Calculated properties

CuAl2-type Ta2Ni [I4/mcm], -1% biaxial strain in the (100) plane
functional: EAM (force field)
lowest optical phonon frequency at Γ (imaginary shown as negative): 75.63 cm⁻¹

GaCd2AgO4 [Pmn2_1]
functional: r²SCAN+D4
E_f: -1.3 eV per atom